Calculations on Gd-doped tetragonal (P42/nmc) ZrO$_2$ with Gd on 6.25% of cation sites and compensating vacancies on 1.56% of O sites (coherent with the (001) plane of the polar phase at +2% biaxial strain, in its own most stable orientation, one SQS supercell (Zr$_{30}$Gd$_2$O$_{63}$)) with LDA (remark: the same calculation in r2SCAN+rVV10 missed its lab check; the tetragonal cell is distorted, and is tetragonal only on average) yield an energy relative to the polar Pca21 film of 9.1 meV per formula unit.

Calculations on vacancy-compensated Ba-doped ZrO$_2$ in the antipolar Pbca structure, 3.12% Ba on cation sites, 1.56% V_O on O sites (coherent with the (111) plane of the polar phase at -2% biaxial strain, in its own most stable orientation, one SQS supercell (Zr$_{31}$BaO$_{63}$)) with PBEsol (remark: not checked against measurements) yield an energy relative to the polar Pca21 film of -23.1 meV per formula unit.

With LDA, we obtain for Y- and Nb-codoped o-ZrO$_2$ (Pca2₁), Y at 6.25% and Nb at 6.25% of the cation sublattice (coherent with the (001) plane of the polar phase at -2% biaxial strain, in its own most stable orientation, one SQS supercell (Zr$_{28}$Y$_2$Nb$_2$O$_{64}$)) (remark: not checked against measurements) an energy relative to the polar Pca21 film of -23.7 meV per formula unit.

Calculations on Mg-doped polar orthorhombic Hf$_{0.5}$Zr$_{0.5}$O$_2$ (Pca2₁) with Mg on 3.12% of cation sites and charge-compensating vacancies on 1.56% of O sites (coherent with the (001) plane of the polar phase at -1% biaxial strain, in its own most stable orientation, one SQS supercell (Zr$_{16}$Hf$_{15}$MgO$_{63}$)) with r2SCAN+rVV10 (remark: not checked against measurements) yield an energy relative to the polar Pca21 film of 0.0 meV per formula unit.